Simulation summary

At the vdW-DF-cx level, Mn incorporated on the Ag sublattice (site 1 of 2) in ordered AgTe0.5S1.5 (Cc) (1 in 12) shows a calculated maximum gap around the Fermi energy of 0.225 eV and a calculated energy separation between the highest filled and lowest empty states of 0.000 eV. According to LDA, a neutral Na interstitial in RbNaIrF6 (P312) (27-atom cell) has a calculated maximum gap around the Fermi energy of 2.484 eV and a calculated energy separation between the highest filled and lowest empty states of 0.000 eV. According to DD-r2SCANH, N incorporated on the S sublattice (next to 1 Cd and 3 Mg) in ordered Mg0.4Cd0.6S0.6Se0.4 (Cm) (1 in 9) (remark: doubtful: the k-mesh, or the interpolation on it, may be too coarse) has a calculated maximum gap around the Fermi energy of 2.223 eV. At the r2SCAN level, N incorporated on the O sublattice in BaB2GeO6 (R-3) (1 in 24) (remark: doubtful) shows a calculated maximum gap around the Fermi energy of 2.305 eV. At the PBEsol level, a neutral vacancy on the O sublattice in heterogenite (HCoO2) (R-3m) (64-atom cell) shows a calculated maximum gap around the Fermi energy of 0.758 eV and a calculated energy separation between the highest filled and lowest empty states of 0.758 eV. At the HSE06 level, the strontium gadolinium ruthenium oxide Sr2GdRuO6 (P21/c) (remark: not the ground state) shows a calculated maximum gap around the Fermi energy of 2.244 eV, a calculated energy separation between the highest filled and lowest empty states of 2.244 eV and a maximum atom-resolved spin moment of 6.915 Bohr magnetons. At the HSE06 level, Mn incorporated on the Pb sublattice in rocksalt lead sulfide (1 in 16) shows a calculated maximum gap around the Fermi energy of 0.867 eV, a calculated energy separation between the highest filled and lowest empty states of 0.867 eV, a net μ_spin per cell of 5 Bohr magnetons and a maximum atom-resolved spin moment of 4.536 Bohr magnetons. Experiment gives undoped PbS (NaCl type, Fm-3m) a band gap of 0.42 eV (300 K, direct). At the HSE06 level, As substituting for Te (next to 1 Cd and 3 Zn) in CdZn2Te3 (Cmc21) (1 in 18) (remark: doubtful: a missing or small moment may come from starting with too little spin, or none) shows a calculated maximum gap around the Fermi energy of 1.886 eV. According to HSE06, a neutral Hg vacancy in NiHgF6 (R-3) (32-atom cell) has a calculated maximum gap around the Fermi energy of 2.321 eV, a calculated energy separation between the highest filled and lowest empty states of 0.000 eV, a net μ_spin per cell of 2 Bohr magnetons and a maximum atom-resolved spin moment of 0.263 Bohr magnetons. At the B1WC level, Si incorporated on the Ge sublattice (site 2 of 2) in HfGe3O8 (C2/m) (1 in 9) shows a calculated maximum gap around the Fermi energy of 3.773 eV and a calculated energy separation between the highest filled and lowest empty states of 3.773 eV. According to GFN1-xTB (tight binding), As incorporated on the Ge sublattice in GeSi11 (R3) (1 in 4) has a calculated maximum gap around the Fermi energy of 0.426 eV and a calculated energy separation between the highest filled and lowest empty states of 0.000 eV. At the HSE06 level, Cr at a substitutional site (site 1 of 2) in ST12 germanium (1 in 48) shows a calculated maximum gap around the Fermi energy of 0.225 eV, a calculated energy separation between the highest filled and lowest empty states of 0.225 eV, a net μ_spin per cell of 2 Bohr magnetons and a maximum atom-resolved spin moment of 3.488 Bohr magnetons. According to r2SCAN, a neutral vacancy on the Ra sublattice in a sheet of radium gallium bromide RaGa2Br6 (36-atom cell) has a calculated maximum gap around the Fermi energy of 3.239 eV and a calculated energy separation between the highest filled and lowest empty states of 0.039 eV. At the r2SCAN level, the sodium thallium cadmium telluride NaTlCdTe2 (C2/m) shows a calculated maximum gap around the Fermi energy of 1.387 eV and a calculated energy separation between the highest filled and lowest empty states of 1.387 eV. According to rVV10, ferric chloride (FeCl3) (P1) has a calculated maximum gap around the Fermi energy of 0.956 eV and a calculated energy separation between the highest filled and lowest empty states of 0.956 eV. At the HSE06 level, Cd incorporated on the Zn sublattice (site 1 of 3) in ordered Hg0.5Zn0.5Te (P1) (1 in 6) shows a calculated maximum gap around the Fermi energy of 0.833 eV and a calculated energy separation between the highest filled and lowest empty states of 0.833 eV. According to HSE06, InAlPAs (I212121) has a calculated maximum gap around the Fermi energy of 2.027 eV and a calculated energy separation between the highest filled and lowest empty states of 2.027 eV. At the DD-RSH-CAM level, a neutral Al-on-In antisite in Sc3In2AlN6 (P-3m1) (36-atom cell) shows a calculated maximum gap around the Fermi energy of 2.936 eV and a calculated energy separation between the highest filled and lowest empty states of 2.936 eV. At the HSE12 level, N incorporated on the O sublattice (3-fold site) in lutetium bismuth oxide LuBiO4 (C2/c) (1 in 16) (remark: doubtful: the result may have an error that comes from the set-up or the analysis) shows a calculated maximum gap around the Fermi energy of 2.276 eV. According to HSE06, Sb incorporated on the Hg sublattice in magnesium mercury sulfide Mg2HgS3 (Fdd2) (1 in 4) has a calculated maximum gap around the Fermi energy of 1.306 eV, a calculated energy separation between the highest filled and lowest empty states of 1.306 eV, a net μ_spin per cell of 1 Bohr magnetons and a maximum atom-resolved spin moment of 0.487 Bohr magnetons. At the HSE06 level, H incorporated on the O sublattice (site 3 of 3) in tantalum pentoxide (Ta2O5) (Cmmm) (5% H) (remark: doubtful: the cell isn't fully relaxed) shows a calculated maximum gap around the Fermi energy of 3.698 eV and a calculated energy separation between the highest filled and lowest empty states of 0.000 eV. In experiments on undoped Ta2O5 (phase not stated), the band gap is 3.9 eV. At the HSE06 level, Ti incorporated on the Y sublattice (site 2 of 2) in lanthanum yttrium scandium oxide La3Y2ScO9 (Cm) (1 in 4) shows a calculated maximum gap around the Fermi energy of 2.951 eV, a calculated energy separation between the highest filled and lowest empty states of 1.931 eV, a net μ_spin per cell of 1 Bohr magnetons and a maximum atom-resolved spin moment of 0.641 Bohr magnetons. At the HISS level, a neutral vacancy on the S sublattice (site 2 of 2) in Cd5ZnS2Te4 (Pm) (24-atom cell) shows a calculated maximum gap around the Fermi energy of 1.762 eV and a calculated energy separation between the highest filled and lowest empty states of 1.762 eV. At the vdW-DF2 level, Si incorporated on the P sublattice in Rb2Mg3GeP4 (C222) (1 in 16) shows a calculated maximum gap around the Fermi energy of 0.335 eV and a calculated energy separation between the highest filled and lowest empty states of 0.335 eV.